First-principles data

r2SCAN+rVV10 shifted to the HSE06 gap gives Mg2Sn2AsP3 (C2) a n (λ = 589 nm, E at 5° to c) of 3.40, an index of refraction for b-polarized light (589 nm) of 3.41 and a 589 nm index of refraction with vibration direction approximately normal to (100) of 3.46.